GGA-PBEsol predicts that tetragonal Zr6WPt [I4/mmm] has a volume per atom of 20.0 Å³ per atom. r²SCAN predicts that Cs2GeP2 [Ibam] (-3.6% biaxial strain in the (100) plane, other dimensions held) has a lowest optical phonon frequency at Γ (imaginary shown as negative) of 46.34 cm⁻¹.